compound & space group & theory & result & measured \\
\hline
Cu$_3$PS$_4$ (copper thiophosphate) & P$\bar{4}$3m & DFT (PBEsol) & Poisson's ratio (Hill average) 0.339; longitudinal speed of sound in a polycrystal 5.673 km/s; transverse speed of sound in a polycrystal 2.799 km/s; elastic Debye temperature 365.4 K & - \\
antiperovskite SnY$_3$C & - & DFT (PBEsol) & Poisson's ratio (Hill average) 0.196; longitudinal speed of sound in a polycrystal 5.525 km/s; transverse speed of sound in a polycrystal 3.397 km/s; elastic Debye temperature 394.9 K & - \\
Zn$_2$MgBa & Amm2 & DFT (PBEsol) & Poisson's ratio (Hill average) 0.318; longitudinal speed of sound in a polycrystal 3.001 km/s; transverse speed of sound in a polycrystal 1.551 km/s; elastic Debye temperature 173.6 K & - \\
Cu$_4$TiMg & F$\bar{4}$3m & HSE06 hybrid DFT & Poisson's ratio (Hill average) 0.317; longitudinal speed of sound in a polycrystal 5.210 km/s; transverse speed of sound in a polycrystal 2.697 km/s; elastic Debye temperature 373.6 K & - \\
Ba2TiPdO6 & Fm-3m & DFT (PBEsol) & Poisson's ratio (Hill average) 0.259; longitudinal speed of sound in a polycrystal 6.608 km/s; transverse speed of sound in a polycrystal 3.771 km/s; elastic Debye temperature 536.8 K & - \\
Mg$_3$PCl$_3$ & Pm$\bar{3}$m & DFT (PBEsol) & Poisson's ratio (Hill average) 0.228; longitudinal speed of sound in a polycrystal 6.516 km/s; transverse speed of sound in a polycrystal 3.869 km/s; elastic Debye temperature 470.0 K & - \\
TaMoN2 & Pmm2 & DFT (PBEsol) & Poisson's ratio (Hill average) 0.265; longitudinal speed of sound in a polycrystal 7.195 km/s; transverse speed of sound in a polycrystal 4.067 km/s; elastic Debye temperature 619.5 K & - \\
Sr4Zr3PbO12 & Im-3m & DFT (PBEsol) & Poisson's ratio (Hill average) 0.271; longitudinal speed of sound in a polycrystal 6.708 km/s; transverse speed of sound in a polycrystal 3.760 km/s; elastic Debye temperature 513.4 K & - \\
A15 SnMo$_3$ & - & PET-OMAD-S (machine-learned potential) & Poisson's ratio (Hill average) 0.283; longitudinal speed of sound in a polycrystal 5.998 km/s; transverse speed of sound in a polycrystal 3.298 km/s; elastic Debye temperature 432.5 K & - \\
TiTlAu$_3$S$_4$ & P$\bar{4}$3m & PET-OMat-S (machine-learned potential) & Poisson's ratio (Hill average) 0.400; longitudinal speed of sound in a polycrystal 2.843 km/s; transverse speed of sound in a polycrystal 1.163 km/s; elastic Debye temperature 133.0 K & - \\
GaP (gallium(III) phosphide) & - & DFT (PBEsol) & Poisson's ratio (Hill average) 0.241; Vickers hardness (empirical estimate) 8.084 GPa; longitudinal speed of sound in a polycrystal 6.136 km/s; transverse speed of sound in a polycrystal 3.585 km/s; elastic Debye temperature 435.6 K & Poisson's ratio 0.31 (single crystal), Knoop hardness 945 kgf/mm² (zincblende), longitudinal speed of sound 6.3 km/s, transverse speed of sound 3.75 km/s, Debye temperature 445 K (zincblende) \\
MgBa$_2$SeO$_6$ & Fm$\bar{3}$m & HSE06 hybrid DFT & Poisson's ratio (Hill average) 0.251; longitudinal speed of sound in a polycrystal 6.081 km/s; transverse speed of sound in a polycrystal 3.506 km/s; elastic Debye temperature 499.0 K & - \\
CuAuBa$_2$ & Fm$\bar{3}$m & HSE06 hybrid DFT & Poisson's ratio (Hill average) 0.289; longitudinal speed of sound in a polycrystal 2.490 km/s; transverse speed of sound in a polycrystal 1.356 km/s; elastic Debye temperature 141.5 K & - \\
Ni$_3$CoPd$_2$Pt$_2$ & C2/m & DFT (PBEsol) & Poisson's ratio (Hill average) 0.315; longitudinal speed of sound in a polycrystal 5.150 km/s; transverse speed of sound in a polycrystal 2.677 km/s; elastic Debye temperature 381.7 K & - \\
Li3SbO4 & P-43n & MACE-MPA-0 (machine-learned potential) & Poisson's ratio (Hill average) 0.362; longitudinal speed of sound in a polycrystal 4.375 km/s; transverse speed of sound in a polycrystal 2.032 km/s; elastic Debye temperature 300.6 K & - \\
CoRuMoW & Pmm2 & DFT (PBEsol) & Poisson's ratio (Hill average) 0.334; longitudinal speed of sound in a polycrystal 5.803 km/s; transverse speed of sound in a polycrystal 2.897 km/s; elastic Debye temperature 405.2 K & - \\